At the GGA-PBEsol level, PdNiB2 (Pmn2_1) shows a bulk modulus B0 of 255 GPa. According to LDA (VWN), Hf2Ta3VC6 (P3m1) has a theoretical Eg of 0.00 eV. According to PET-OMat-S (machine-learned potential), BaSr3Cd4In4 (Pm) (remark: without LO-TO splitting) has a highest phonon wavenumber at q = 0 (without LO–TO splitting) of 130 1/cm. According to r²SCAN, Al4P2AsSb (Amm2) (-0.75% (001) biaxial strain) has an energy relative to the unstrained structure of 0.994 meV/atom and an avg. in-plane stress (+ = tension) of -0.920 GPa. According to AM05, Ag2AuIn (P4/mmm) has a heat of formation of -0.11 eV/atom. At the r2SCAN+SOC level, Ba2ZnSi (R3m) shows a cell volume per atom of 37.2 A^3/atom. According to r²SCAN, FeGa2S4 (P-42m) (remark: not the ground state) has a D_calc of 3.670 g/cc, an avg. NN distance rNN of 2.297 Å, an a-axis lattice constant of 5.170 Å, a unit-cell parameter c of 5.477 Å and an average S-site bond length (3 nearest neighbors) of 2.303 Å. At the GGA-PBEsol level, HgZn2SSe2 (P3m1) (remark: doubtful: the gap is so narrow that the bands may be crossed or inverted) shows a theoretical Eg of 0.02 eV. At the SCAN+rVV10 level, Al2TeSBr2 (P-1) shows a direction-averaged hole mass mh (harmonic mean) of 1.100 m0. According to r²SCAN, C2Si3 (Cm) has a lowest ω_opt(Γ) (< 0 if imaginary) of 113.6 1/cm. At the MS-B86bl level, TiMo2Se6 (P3m1) (-1.5% (0001) biaxial strain) shows a density of states within about 0.2 eV of the Fermi energy of 0.124 states/eV per atom. According to GGA-PBEsol, CsKRb2Na4Te4 (I4mm) has a bulk modulus B0 of 17 GPa.